Tl2PbNpS4 (space group P2/m, monoclinic); r2SCAN+rVV10; maximum sphere-projected spin moment 2.96 Bohr magnetons
V2Pd6Au (space group Fmmm, orthorhombic); r²SCAN; maximum sphere-projected spin moment 1.72 Bohr magnetons
V12Pt3Al (space group Pmmm, orthorhombic); r²SCAN; maximum sphere-projected spin moment 0.37 Bohr magnetons
Ti3Sb (space group Pm-3m, cubic); r²SCAN; maximum sphere-projected spin moment 0.54 Bohr magnetons